Simulation summary

bare TiN(100), surface Ti atom (bonded to 5 N and H; 0.1 Å below the adsorbate-free surface's top heavy atom) beside the adsorbed product of the step Si2H6 → SiH3* + SiH3*, coverage 0.86 per nm²
functional: RPBE ΔSCF on r2SCAN+rVV10 geometries
remark: its lab check passed, but had no case like this; its calibration, in a metal, may not carry over; the product may have lower forms
Ti 2p3/2 binding energy (referenced to the Fermi level, calibrated to one measured line): 454.70 eV